crystal & symmetry & case & method & mean electron effective mass [electron masses] \\
\hline
calcium thiosilicate & #11 & at the lattice parameters of Sr$_2$SiS$_4$ & GGA-PBEsol & 0.85 \\
BaCa2GaO4F & I4/mcm & - & GGA-PBEsol & 0.43 \\